| formula | space group | functional | bulk elastic modulus [GPa] |
|---|---|---|---|
| NiTi3 | #133 | r2SCAN | 136 |